Crystal  Symmetry  Case  Functional  Remark  Result
interstitial F in amorphous In-Ga-Zn oxide (In:Ga:Zn = 1:4:1)  -  at a site where it rests at charge -1 as a fluoride ion, with F bonded to Ga at 1.96 Å, Ga at 2.11 Å, Fermi level at the conduction band minimum, against ½F2  DFT (r2SCAN)  a learned potential made the glass; not checked against measurements; one site in one model  formation energy in charge state -1 -3.07 eV
amorphous InGaZnO4  -  Zn atom (bonded to 3 O; to 4 O without the defect; 1.76 Å from the defect) at an O vacancy (charge 0; the missing O was bonded to 1 In and 3 Zn; nearest metals Zn at 1.6 Å, Zn at 1.8 Å, In at 1.9 Å, Zn at 2.5 Å and Ga at 3.3 Å)  LAK on r2SCAN geometries  such values missed their lab check; a learned potential made the glass  ⁶⁷Zn NQCC (C_Q) 22.0 MHz
gas-phase reaction B(vinyl)Cl2 → BCl2 + vinyl  -  -  a collision-limit estimate on PBE0-D3(BJ)  not checked against measurements  upper limit of log10 k∞ (k∞ in s⁻¹) at 200 °C -33.0; upper limit of log10 k∞ (k∞ in s⁻¹) at 300 °C -23.9; upper limit of log10 k∞ (k∞ in s⁻¹) at 400 °C -17.5
reaction Ti(CH3NCH2)* → Ti* + CH3NCH2* on Al-terminated γ-TiAl(110)  -  -  rev-vdW-DF2  this method puts whole depositions too far uphill  reaction energy with each species adsorbed separately 1.03 eV
aqueous species WO(OH)₅²⁻  -  octahedral, doublet  ωB97M-V/SMD//B3LYP-D4 with no outer waters  -  HOMO energy level (E_HOMO) -6.751 eV; lowest virtual orbital energy εL (possibly a diffuse state) 0.975 eV; ΔG_solv (implicit solvent) -928.5 kJ/mol; dipole moment about the center of mass 3.05 D
the reaction Ti(NH3)Br4* → Ti(HBr)(NH2)Br3* on N/Ti-terminated TiN(100)  -  -  rev-vdW-DF2  further bonds break past the saddle  N-H separation at the saddle point for the dissociating bond 1.58 Å; TS Br···H distance (bond formation) 1.57 Å; ν_imag of the transition state (magnitude, slab frozen) 181 1/cm; net QTAIM charge on the adsorbate in the transition state -0.76 e; zero-point energy correction to the forward activation energy -0.17 eV
unimolecular decomposition of PtCl₂(g) to PtCl(g) and Cl(g)  -  -  ωB97M-V//ωB97X-D3(BJ)  not checked against measurements  bond dissociation energy at 0 K 3.34 eV
H₂O/H/Si₀.₅Ge₀.₅(100)-(2×1) with 1 ML H, i.e. one H per surface dimer atom  -  coverage 0.82 per nm², intact  ωB97M-V//r2SCAN+rVV10  not checked against measurements; one random arrangement of the alloy  energy of adsorption, negative when adsorption is favorable -0.27 eV
amorphous indium-zinc oxide (1:2 In:Zn)  -  Zn atom (bonded to 4 O; 2.72 Å from the defect) at interstitial H (charge +1; as a hydroxyl; nearest metals Zn at 2.4 Å, Zn at 2.6 Å, Zn at 2.6 Å, Zn at 2.6 Å and Zn at 2.7 Å)  HSE06 on r2SCAN geometries  such values missed their lab check; a learned potential made the glass; the structure isn't a minimum in HSE06  ⁶⁷Zn NQCC (C_Q) -20.1 MHz
electron-impact ion-pair formation from gas-phase SnH(OH)₂ giving Sn(OH)₂⁺ and H⁻  -  -  B2GP-PLYP-D3(BJ)//ωB97X-D3(BJ)  not checked against measurements  thermochemical threshold at 0 K 9.76 eV
Ga dangling bond (backed by three N) with added Cl near the interface of Al2O3 on Al0.25Ga0.75N(0001)  -  0.8 Å into the Al0.25Ga0.75N from interface 1, the Ga face, (0001), of Al0.25Ga0.75N against Al2O3  hybrid DFT (HSE06)  one site in one model; the site was built around H, so may be tight; a lower structure may be missing; not checked against measurements  binding energy of Cl relative to a free Cl atom (positive if bound), charge state +1 before and after binding 0.04 eV; binding energy of Cl relative to a free Cl atom (positive if bound), charge state 0 before and after binding 2.91 eV; Cl binding energy relative to the gas-phase atom (positive when bound, EF midway between the VBM and CBM of Al₀.₂₅Ga₀.₇₅N) 1.77 eV; energy released on binding a free Cl atom with the Fermi level at the bottom of the Al₀.₂₅Ga₀.₇₅N conduction band 2.62 eV
SrNiSn₃  I4mm  r2SCAN structure  HSE06 + Boltzmann transport with a constant mean free path  the same calculation in r2SCAN missed its lab check; a component's sign depends on the scattering that is assumed  ordinary RH (B ∥ a, B → 0, 295 K) 0.927 ×10⁻¹⁰ m³/C; ordinary Hall coefficient R0 in the low-field limit (T = 295 K, H ∥ c, negative for electrons) 0.207 ×10⁻¹⁰ m³/C; direction-averaged ordinary low-field Hall coefficient RH at 295 K (negative for electrons) 0.687 ×10⁻¹⁰ m³/C
amorphous multicomponent oxide with In, Ga and Zn cations in a mole ratio of 2:1:1  -  Ga atom (bonded to 4 O at 1.85 to 1.97 Å), defect-free, quenched sample 7  r2SCAN with semicore states  such values missed their lab check; a learned potential made the glass  ⁷¹Ga quadrupole coupling constant (C_Q) 31.8 MHz
amorphous indium-gallium oxide (1:5 In:Ga)  -  O atom (bonded to 3 In and 1 Ga; 3.67 Å from the defect) at interstitial H (charge +1; as a hydroxyl; nearest metals Ga at 2.3 Å, Ga at 2.4 Å, Ga at 2.5 Å, In at 3.1 Å and In at 3.2 Å)  DFT (r2SCAN)  such values missed their lab check; a learned potential made the glass  ¹⁷O C_Q 2.32 MHz; EFG asymmetry parameter η 0.37
Ni₅Al₃  Cmmm  vacant Al site, with the a axis shorter than b  DFT (r2SCAN)  not checked against measurements; a lower path may exist  migration volume along a 2.9 Å^3; Vineyard prefactor for migration along a 61 THz; absolute value of the saddle-point imaginary phonon frequency for diffusion along a 3.4 THz
Hf₀.₅Zr₀.₅O₂:Ca (Pca2₁, 6.25% cation-site substitution, 3.12% of O sites vacant for charge balance)  -  stress-free, one quasi-random Hf15Zr15Ca2O62 cell  DFT (r2SCAN)  not checked against measurements  unit-cell parameter a 5.272 Å; b 5.056 Å; lattice parameter c 5.118 Å